Computed values

corundum (Al2O3), Zr-Mg pair (Zr_Al–Mg_Al), charge -1, spin 1/2, about C1 symmetry, nucleus: Zr with 6 O at 1.97 to 2.21 Å, part of the defect and with the most spin
functional: r2SCAN on HSE06 geometries
remark: not checked against measurements
⁹¹Zr nuclear quadrupole coupling constant (NQCC): -43.6 MHz

HfZrO4 (Pc), Al on Hf's site next to Y on Hf's site, polar orthorhombic phase, Hf and Zr in alternate (001) planes, charge -1, spin 1/2, about C1 symmetry, nucleus: Zr with 7 O at 2.06 to 2.33 Å, 3.62 Å from the atom with the most spin
functional: PBEsol on HSE06 geometries
remark: this charge is never the stable one
⁹¹Zr nuclear quadrupole coupling constant (NQCC): -28.6 MHz
Voronoi spin population of the atom: -0.001 electrons